[r²SCAN] CsPbTlCl6 (space group P312), (11-20) surface, 10.8 Å film: CBM depth below vacuum = 4.81 eV
[LDA] B2CS (space group I-42d), (110) surface, 10.2 Å film: CBM depth below vacuum = 4.76 eV